[HSE06 on r²SCAN+rVV10 geometries] non-polar Pbcn phase of Hf0.75Zr0.25O2 with 6.25% of the cations replaced by Gd and 1.56% of the O sites vacant for charge compensation, cell and ions relaxed to zero stress, single Hf23Zr7Gd2O63 SQS cell (remark: not checked against measurements): energy relative to the polar Pca21 phase = 43.7 meV per formula unit
[HSE06 on r²SCAN+rVV10 geometries] antipolar orthorhombic (Pbca) ZrO2 with N on 1.56% of the anion sites and Cl on 1.56% of the anion sites, no applied stress or strain, modeled with a Zr32O62NCl cell (remark: not checked against measurements): energy relative to the polar Pca21 phase = -8.3 meV per formula unit